First-principles data

| compound | space group | system | theory | hole mass (harmonic mean over directions) [m_e] |
|---|---|---|---|---|
| tetragonal barium aluminum titanium oxide BaAl2TiO6 | P4/mmm, tetragonal | fixed SrAl2TiO6 cell | DFT-r2SCAN | 1.750 |